PET-OMAD-S (machine-learned potential) gives Zr<sub>2</sub>TiSe<sub>6</sub> (space group No. 162) (remark: doubtful: it includes the strain energy of another functional's geometry) an E<sub>f</sub> of -1.26 eV/atom.
DFT-LDA gives the (110) facet of MoRuAl (space group No. 107) (10.4 Å film) a N(E) within ~0.2 eV of E<sub>F</sub> of 0.619 states/eV per atom.
DFT (PBEsol) gives Hf<sub>4</sub>SbAsP<sub>2</sub> (space group No. 187) an atomic volume of 19.1 Å3/atom.
PET-OMat-S (machine-learned potential) predicts that the (110) surface of RhNiZn2 (space group Fm-3m) (6.2 Å film) has a γ<sub>surf</sub> of 1.54 J m-2.
MS-PBEl gives the (101) facet of Mg<sub>5</sub>In<sub>4</sub>Al (space group No. 123) (9.4 Å film) (remark: doubtful) a N(E) within ~0.2 eV of E<sub>F</sub> of 0.472 states/eV per atom.
DFT (PBEsol) predicts that Sc<sub>3</sub>IrRh<sub>2</sub>Sn<sub>3</sub> (space group No. 189) has an elastic tensor component C<sub>33</sub> of 125.4 GPa, an elastic tensor component C<sub>44</sub> of 59.73 GPa, a Hill-averaged Poisson ratio of 0.348, an isotropic aggregate V<sub>P</sub> of 4.630 km/s, a polycrystalline shear wave velocity of 2.235 km/s and a Θ<sub>D</sub> (elastic) of 282.5 K.
r2SCAN meta-GGA gives Hf<sub>12</sub>Te<sub>3</sub>S (space group No. 1) a mean separation ⟨d⟩ between sulfur and its 9 closest neighbors of 2.790 Å.
r²SCAN-L predicts that a platinum atom occupying a tantalum lattice site (13-fold site) in Ta<sub>2</sub>Se (space group No. 129) (1 in 16) (remark: doubtful: it includes the strain energy of another functional's geometry) has an energy of substitution of -0.22 eV.
r2SCAN meta-GGA predicts that a gallium atom occupying a zinc lattice site in Zr<sub>5</sub>ZnSn<sub>3</sub> (space group No. 193) (1 in 4) has a N(E) within ~0.4 eV of E<sub>F</sub> of 0.646 states/eV per atom.
HSE06 hybrid DFT gives the (110) facet of RuPt (space group No. 129) (3.8 Å film) a N(E) within ~0.2 eV of E<sub>F</sub> of 0.777 states/eV per atom.
PBEsol+DMFT predicts that a tantalum atom occupying a vanadium lattice site in CaV<sub>2</sub>O<sub>5</sub> (space group No. 59) (1 in 8) has a largest long-lived d-shell local moment in the paramagnetic state of 1.411 μ_B and an instantaneous d-shell moment (maximum over sites) of 1.871 μ_B.
r2SCAN meta-GGA gives Fe<sub>7</sub>CoB<sub>4</sub> (space group No. 38) a N(E) within ~0.4 eV of E<sub>F</sub> of 0.482 states/eV per atom, a degree of spin polarisation around E<sub>F</sub> of -47.25 % and a maximum atom-resolved spin moment of 2.665 μ_B.
HSE06 hybrid DFT predicts that ZrU<sub>3</sub>S<sub>4</sub>Se<sub>4</sub> (space group No. 6) has a magnetization M of 0.50 μ_B/atom.
DFT (PBEsol) gives CaIr<sub>2</sub>Zn<sub>4</sub> (space group No. 139) a N(E) within ~0.2 eV of E<sub>F</sub> of 0.526 states/eV per atom, a Voigt–Reuss–Hill shear modulus of 54.10 GPa, a VRH-averaged elastic modulus E of 144.3 GPa, an elastic tensor component C<sub>11</sub> of 196.4 GPa, an elastic tensor component C<sub>12</sub> of 137.5 GPa and an elastic tensor component C<sub>13</sub> of 92.21 GPa.
DFT (PBEsol) gives the (100) facet of tetragonal CePdAl<sub>3</sub> (4.3 Å film) a work function φ of 4.25 eV.
r2SCAN meta-GGA gives LaIrSiN (space group No. 129) an a of 4.017 Å and a cell parameter along the c axis of 8.222 Å.
DFT (PBEsol) gives a gallium atom occupying a germanium lattice site in BaSrPtGe (space group No. 160) (1 in 7) an energy of substitution of 0.29 eV.
HSE06 hybrid DFT predicts that a neutral hafnium vacancy (14-fold site) in Hf<sub>6</sub>Zr<sub>2</sub>Mn (space group No. 189) (27-atom cell) has a N(E) within ~0.4 eV of E<sub>F</sub> of 0.834 states/eV per atom.
DFT (PBEsol) gives the (110) facet of Hf<sub>5</sub>MnRh<sub>4</sub> (space group No. 123) (6.8 Å film) a γ<sub>surf</sub> of 1.98 J m-2.
r²SCAN+SOC gives a palladium atom occupying a gold lattice site in Ca<sub>2</sub>PtAu (space group No. 123) (1 in 8) (remark: doubtful: it includes the strain energy of another functional's geometry) an energy of substitution of 0.23 eV.
vdW-DF-C09 predicts that Nb2CrFe2Ru (space group C2/m) has a N(E) within ~0.4 eV of E<sub>F</sub> of 1.221 states/eV per atom, a degree of spin polarisation around E<sub>F</sub> of -8.16 % and a maximum atom-resolved spin moment of 0.689 μ_B.
OFR2 predicts that La<sub>2</sub>Al<sub>2</sub>SiGeO<sub>10</sub> (space group No. 5) (remark: doubtful: the cell and its end members may not have kept one structure) has a formation energy referenced to the C2/c phases of LaAlGeO<sub>5</sub> and LaAlSiO<sub>5</sub> of 2.881 meV atom⁻¹.
DFT-LDA predicts that CsKNa<sub>2</sub>Mg<sub>4</sub>Bi<sub>4</sub> (space group No. 107) (remark: doubtful: the gap is so narrow that the bands may be inverted) has a hole conductivity effective mass (directional harmonic mean) of 0.407 m₀.
SevenNet-l3i5 (machine-learned potential) gives TiPdIn (space group No. 189) a Voigt–Reuss–Hill shear modulus of 19.61 GPa, a VRH-averaged elastic modulus E of 55.85 GPa, an elastic tensor component C<sub>11</sub> of 169.8 GPa, an elastic tensor component C<sub>12</sub> of 142.6 GPa, an elastic tensor component C<sub>13</sub> of 102.8 GPa and an elastic tensor component C<sub>33</sub> of 120.1 GPa.